Si–N bond cleavage by F⁻ in the silicon nitride cluster model SiF<sub>3</sub>-N(SiH<sub>3</sub>)<sub>2</sub> in aqueous solution, no further explicit waters, etchant at 1 mol/L, associative path
functional: LC-ωPBE-D3(BJ)/SMD//B3LYP-D4
remark: this method missed its lab check; no saddle was found, so a constrained structure stands in for it; in ωB97M-V/SMD it lies below a neighboring minimum, so is no barrier from that side; with so few waters the separated reactants lie too high, so the etchant seems too reactive
ΔG of TS2 vs. separated reactants (Si–N cleavage, 25 °C): 67.9 kJ/mol

aqueous-phase reaction of HF<sub>2</sub>⁻/NH<sub>4</sub>⁺ with the low-k OSG model cluster Si(CH<sub>3</sub>)<sub>2</sub>(OH)–OSiH<sub>3</sub> that breaks the Si–O bond, 3 further explicit waters, etchant at 1 mol/L, its parts already together, associative path
functional: PBE0-D3(BJ)/SMD//B3LYP-D4
remark: this method missed its lab check; in ωB97M-V/SMD it lies below a neighboring minimum, so is no barrier from that side
ΔG(TS2, Si–O cleavage + H transfer) vs. separated reactants at 25 °C: 70.0 kJ/mol